First-principles data

ordered Hf0.5Zr0.5O2 (Pc), at 4 GPa by PBEsol => theoretical smallest direct gap 3.934 eV
ordered Ga0.25Al0.75N (P-43m), at 16 GPa by CHGNet 0.3.0 (machine-learned potential) => lowest optical phonon at the zone centre (negative if imaginary) 213.8 cm⁻¹
In2Ga2P3As (R3m), +3% uniaxial strain along [0001], other dimensions held by r2SCAN => mean electron mass 0.05 electron masses
Sc4InGaN6 (Pm) by r2SCAN (remark: doubtful: it includes the strain energy of another functional's geometry) => energy of formation -1.43 eV per atom